Simulation summary

tetragonal HgCl2 in P4_2/mnm, #136 was studied in r2SCAN+rVV10, where its vertical energy gap from the conduction band edge to the next band up equals 1.62 eV, its smallest energy separation to the next band among states near the valence band maximum equals 0.00 eV, its effective hole mass m_h* along the direction of smallest mass equals 0.67 m_0, its m_h* along the heaviest direction equals 1.22 m_0, its depth of the highest opposite-spin valence state below the valence band maximum equals 0.00 eV and its vertical energy spacing from the valence band edge to the next band below equals 0.00 eV. Within r2SCAN+rVV10, Tl3In(SO4)4F4 in P-1 is found to have a vertical energy gap from the conduction band edge to the next band up of 0.78 eV, a smallest energy separation to the next band among states near the valence band maximum of 0.00 eV, an effective hole mass m_h* along the direction of smallest mass of 3.62 m_0, a m_h* along the heaviest direction of 13.22 m_0, a depth of the highest opposite-spin valence state below the valence band maximum of 0.00 eV and a vertical energy spacing from the valence band edge to the next band below of 0.11 eV. Within r2SCAN+rVV10, monoclinic Cd3Te2Se in Cc, #9 is found to have a vertical energy gap from the conduction band edge to the next band up of 1.25 eV, a smallest energy separation to the next band among states near the valence band maximum of 0.00 eV, an effective hole mass m_h* along the direction of smallest mass of 0.43 m_0, a m_h* along the heaviest direction of 0.94 m_0, a depth of the highest opposite-spin valence state below the valence band maximum of 0.00 eV and a vertical energy spacing from the valence band edge to the next band below of 0.02 eV. Within r2SCAN+rVV10, monoclinic RbKNa2Bi2Si2O7(CO3)2 in P2, #3 is found to have a vertical energy gap from the conduction band edge to the next band up of 0.40 eV, a smallest energy separation to the next band among states near the valence band maximum of 0.04 eV, an effective hole mass m_h* along the direction of smallest mass of 1.65 m_0, a depth of the highest opposite-spin valence state below the valence band maximum of 0.00 eV and a vertical energy spacing from the valence band edge to the next band below of 0.05 eV. trigonal CaSnF6 in P-31c, #163 was studied in r2SCAN+rVV10, where its vertical energy gap from the conduction band edge to the next band up equals 1.06 eV, its smallest energy separation to the next band among states near the valence band maximum equals 0.00 eV, its effective hole mass m_h* along the direction of smallest mass equals 17.26 m_0, its m_h* along the heaviest direction equals 43.27 m_0, its depth of the highest opposite-spin valence state below the valence band maximum equals 0.00 eV and its vertical energy spacing from the valence band edge to the next band below equals 0.00 eV. Within r2SCAN+rVV10, rhombohedral Zn2GeO4 in R-3, #148 is found to have a vertical energy gap from the conduction band edge to the next band up of 2.87 eV, a smallest energy separation to the next band among states near the valence band maximum of 0.00 eV, an effective hole mass m_h* along the direction of smallest mass of 2.31 m_0, a m_h* along the heaviest direction of 19.83 m_0, a depth of the highest opposite-spin valence state below the valence band maximum of 0.00 eV and a vertical energy spacing from the valence band edge to the next band below of 0.04 eV. monoclinic BaSr2As2S6 in Cc, #9 was studied in DFT (r2SCAN), where its vertical energy gap from the conduction band edge to the next band up equals 0.29 eV, its smallest energy separation to the next band among states near the valence band maximum equals 0.00 eV, its effective hole mass m_h* along the direction of smallest mass equals 1.90 m_0, its m_h* along the heaviest direction equals 4.48 m_0, its depth of the highest opposite-spin valence state below the valence band maximum equals 0.00 eV and its vertical energy spacing from the valence band edge to the next band below equals 0.16 eV. Within DFT (r2SCAN), wurtzite-derived BeSiN2 is found to have a vertical energy gap from the conduction band edge to the next band up of 0.62 eV, a smallest energy separation to the next band among states near the valence band maximum of 0.00 eV, an effective hole mass m_h* along the direction of smallest mass of 1.02 m_0, a m_h* along the heaviest direction of 2.64 m_0, a depth of the highest opposite-spin valence state below the valence band maximum of 0.00 eV and a vertical energy spacing from the valence band edge to the next band below of 0.02 eV.